compound; case; method; remark; a_iso(¹¹⁵In) [MHz]; principal hyperfine parameter Aii of ¹¹⁵In (smallest in magnitude) [MHz]; middle eigenvalue of the In-115 hyperfine matrix (ordered by magnitude) [MHz]; strongest principal hyperfine coupling to the indium-115 nucleus [MHz]
a-InGaZnO4 at a low density of 5.24 g/cm³; "In atom (neighbours O at 2.10, 2.12, 2.14, 2.20 and 2.23 Å; nearest metal Zn at 3.01 Å; 3.61 Å from the defect) at an O vacancy holding one H (charge 0; as H on metal; the missing O was bonded to 1 In, 1 Ga and 1 Zn; nearest metals Ga at 1.7 Å, Zn at 1.9 Å, Zn at 2.9 Å, In at 3.1 Å and In at 3.6 Å)"; r2SCAN; "not checked against measurements; a learned potential made the glass; it may ionize in a larger cell; this method's Ga and In couplings were 30 to 70% too small in two measured radicals; the isotropic part lacks core polarization"; 225; 224; 224; 227